silicon carbide (SiC) (F-43m, cubic), V substituting for Si at the C core of a 90° Shockley partial, Burgers vector 1/6⟨112⟩, line along ⟨110⟩, glide plane (111), core structure: glide set, with the double-period reconstruction, one defect per 12.3 Å of line
functional: r2SCAN meta-GGA
distance between vanadium and its closest atom in the bulk, charge +1: 1.92 angstrom
Löwdin atomic charge on V in the bulk (q = +1): 1.18 e